DFT results

- Ba2SiO4 [P21/m], (010) surface, 14.2 Å film: HSE12s calculated band gap 5.00 eV
- Ti₃NiAgAl [I4/mmm]: EAM (force field) volume 16.6 Å³ per atom
- W5Mo [C2/m], (100) surface, 9.5 Å film: DFT (r2SCAN) work function 4.14 eV
- MgScZn₃(001) [Cmcm], film thickness 8.7 Å: DFT (r2SCAN) mean distance to the nearest neighbour 2.645 Å, distance between the film's outermost nuclei 6.670 Å, shortest distance between two atoms 2.445 Å
- GaAlSe₃ [Cmc2₁], isolated sheet, layer count 3: rVV10 cleavage energy 0.37 J/m²
- PdAu₂Al₆ [Immm]: DFT (LDA) density of states within about 0.2 eV of the Fermi level 0.323 states/eV per atom
- yttrium oxyorthogermanate [C2/c], Zn_{Ge} defect, substituted fraction x = 1/4: hybrid DFT (HSE06) lattice constant a 15.08 Å, lattice constant b 6.806 Å, lattice constant c 10.44 Å, mean distance from the doped site to its 4 nearest neighbours 1.897 Å, change in volume per atom -0.640 %
- TaCl4 [C2/m], neutral Cl vacancy (site 1 of 3), 40-atom cell: r²SCAN+rVV10 calculated widest gap near the Fermi level 0.601 eV, calculated gap between filled and empty levels 0.541 eV
- TaNb₃Mo₄ [P2/m]: DFT (r2SCAN) volume 16.7 Å³ per atom
- MoRuNi, (010)-oriented film, thickness: approx. 8 Å, indexing: ordered cell, substitution: Cu for outermost Ni: DFT-PBEsol work function 4.89 eV
- ScIrGa2, (110) film, about 8 Å thick (on the ordered crystal's own axes): DFT-PBEsol lattice constant a 5.235 Å, lattice constant b 6.548 Å, mean distance to the nearest neighbour 2.515 Å, height between the outermost atoms 6.377 Å
- GeSi₁₃ [R3], Siᵢ× defect, 28-atom simulation cell, Si-rich chemical potentials: optB88-vdW (remark: doubtful: it includes the strain energy of another functional's geometry) defect formation energy 4.52 eV